Q: What does PBE give for Au2HfS3 (space group Cc, no. 9)?
A: The formation energy is -0.68 eV/atom.

Q: What does PBE give for PbTi2HfO6 (space group R32, no. 155)?
A: The formation energy is -2.46 eV/atom.

Task: estimate the PBEsol result for YAl4GaN6 (space group P3m1, no. 156).
Answer: formation energy -1.24 eV/atom

Task: estimate the PW91 result for Hg2MoO4 (space group I4/mmm) (remark: doubtful: it includes the strain energy of another functional's geometry).
Answer: formation energy -1.04 eV/atom

Task: estimate the PET-OMat-S (machine-learned potential) result for Fe2Pt2PdNi3 (space group Pmm2).
Answer: formation energy -0.15 eV/atom

Task: estimate the PBE+D3(BJ) result for Ga5Al3Se6S2 (space group P3m1, no. 156).
Answer: formation energy -0.63 eV/atom

Task: estimate the PBEsol result for Sc2AgGeN4 (space group P-6m2, no. 187).
Answer: formation energy -0.65 eV/atom

Q: What does PBE give for RuCuAl (space group F-43m, no. 216)?
A: The formation energy is 0.21 eV/atom.

Q: What does r²SCAN+D3(BJ) give for SiGeO4 (space group Cmmm)?
A: The formation energy is -2.38 eV/atom.

Task: estimate the PBE result for NaAlH4 (sodium alanate) (space group I-4m2, no. 119).
Answer: formation energy -0.05 eV/atom
Measurements on NaAlH4 (I41/a) find a formation enthalpy of -27 kcal/mol (298 K).

Task: estimate the PET-MAD-S 1.6 (machine-learned potential) result for Hg2MgZn3Se6 (space group P1, no. 1) (ordered, space group P1, 43% unlike pairs).
Answer: formation energy -0.76 eV/atom

Q: What does PBEsol give for Ge7Sn (space group P3m1)?
A: The formation energy is 0.04 eV/atom.

Task: estimate the r²SCAN result for SiSn (space group Pm-3m).
Answer: formation energy 0.67 eV/atom

Q: What does PBE give for NaSc2AuO4 (space group C2/m, no. 12)?
A: The formation energy is -2.50 eV/atom.

Task: estimate the PBEsol+D3 result for Al6PAs3Sb2 (space group Pmm2).
Answer: formation energy -0.33 eV/atom

Task: estimate the PBE result for SnSi3O8 (space group Fmm2, no. 42) (remark: doubtful: it includes the strain energy of another functional's geometry).
Answer: formation energy -2.38 eV/atom